We ran HSE06 on an H interstitial near the HfO2/GaN(0001) interface (depth 5.1 Å in GaN from interface 2 (N-polar (000-1) GaN/HfO2), q = +1: bonded to 1 N, q = -1: bonded to 3 Ga) (remark: one site in one model; one charge is only metastable; this method missed its lab check; includes rebonding) and found that its vertical transition level relative to the valence band maximum of GaN, q = 0 → +1 is 0.00 eV, its Franck-Condon relaxation energy in charge state +1 after the vertical transition from 0 is 4.27 eV and its ΔQ = (Σ m_i ΔR_i²)^½ between charge states +1 and 0 is 12.0 amu^½ Å.